Calculated properties

[r2SCAN+U] Sr₃WO₆ (tristrontium tungstate) (#14), temperature: 300: lattice thermal conductivity along c at 300 K by the Boltzmann equation in r2SCAN+U = 1.93 W/(m K)
[r2SCAN+rVV10] ScMgRuB6 (Pbam): calculated band gap = 0.0 eV
[Boltzmann equation in PET-MAD, on a structure that the potential relaxed and DFT didn't] K₅Cu₇O₆ (#71), temperature: 300: mean lattice thermal conductivity at 300 K by the Boltzmann equation in a learned potential = 0.73 W/(m K), lattice thermal conductivity in its best direction at 300 K by the Boltzmann equation in a learned potential = 0.92 W/(m K), lattice thermal conductivity in its worst direction at 300 K by the Boltzmann equation in a learned potential = 0.63 W/(m K), ratio of the best direction's lattice thermal conductivity to the worst's at 300 K by the Boltzmann equation in a learned potential = 1.45, mean lattice thermal conductivity with one isotope of each element at 300 K by the Boltzmann equation in a learned potential = 0.73 W/(m K), mean width of the phonons, as a share of their frequency, at 300 K by the Boltzmann equation in a learned potential = 4.07 %
[HSE06 with spin-orbit coupling where it matters, at 300 K] SiP (silicon phosphide) (#190), carriers: electrons: density-of-states mass of the electrons in HSE06 = 3.07 mₑ